copper(III) fluoride (CuF3) (P6_322, No. 182), ε_biax = -2% in the (10-10) plane by sX-LDA → calculated smallest direct gap 0.395 eV
KMg4Bi3 (R-3m, No. 166) by r2SCAN+D3(BJ) → calculated band gap 0.45 eV
AuBiOSe (Cmme, No. 67) by HSE → calculated band gap 0.30 eV
Cd2HgTe3 (P3m1, No. 156) by Stillinger-Weber (force field) → volume 33.9 Å³ per atom